Th7As4O8 [P2/m]; r²SCAN; calculated E_g: 0.78 eV
LaPd2In intermetallic [P63/mmc]; r²SCAN; net magnetic moment μ: 0.00 μ_B/atom
terbium nickel carbide TbNiC2 [Amm2]; r²SCAN; density: 8.24 g/cm3; energy relative to competing phases: -89 meV/atom; density of states at the Fermi level: 0.28 per eV per atom
cesium calcium phosphide CsCaP [P63/mmc]; r2SCAN+rVV10; net magnetic moment μ: 0.00 μ_B/atom